DFT results

## BaCuGe in Pnma, orthorhombic
r2SCAN results
compression modulus: 37 GPa

## Zr11SnN16 in Pm, monoclinic
r2SCAN results
compression modulus: 202 GPa